First-principles data

Tl2Ge2O7 in Fd-3m was studied in r2SCAN, where its computed direct band gap with SOC equals 0.44 eV. Within r²SCAN+rVV10, LaBiSe3 in Cmcm is found to have a computed direct band gap with SOC of 0.29 eV. Within r2SCAN, LiIO2F2 in Cmcm is found to have a computed direct band gap with SOC of 4.87 eV. Within r²SCAN+rVV10, Rb2PoCl6 in Fm-3m is found to have a computed direct band gap with SOC of 2.81 eV. Within r²SCAN+rVV10, Zn2SiTe4 in I-42m is found to have a computed direct band gap with SOC of 1.83 eV. Within r²SCAN+rVV10, C9H21AuBr5P in Cc is found to have a computed direct band gap with SOC of 1.89 eV. LiTlThS3 in Cmcm was studied in r²SCAN+rVV10, where its computed direct band gap with SOC equals 2.91 eV. Within r2SCAN, Sr2PtO4 in I4_1/acd is found to have a computed direct band gap with SOC of 0.82 eV.